hexagonal NbWS2Se2 [P-6m2], at 2 GPa by rVV10 → density of electronic states g(E) within roughly 0.2 eV on either side of the Fermi level 0.498 states/eV per atom
tetragonal MnFe2Ni2 [I4mm], +2% [001] uniaxial strain, lateral dimensions fixed by PBE → density of electronic states g(E) within roughly 0.2 eV on either side of the Fermi level 1.310 states/eV per atom, spin polarization near the Fermi level 4.25 %, largest single-site spin moment (m_max) 2.372 μ_B, strain-induced change in total energy 3.962 meV/atom, uniaxial tensile stress (negative in compression) 5.968 GPa
monoclinic W3Ge2Si4 [Cm], +0.75% isotropic strain within the (100) plane by r2SCAN (remark: doubtful) → density of electronic states g(E) within roughly 0.2 eV on either side of the Fermi level 0.092 states/eV per atom
rhombohedral Li4Au2SnPb [R3m] by PBEsol → density of electronic states g(E) within roughly 0.2 eV on either side of the Fermi level 0.246 states/eV per atom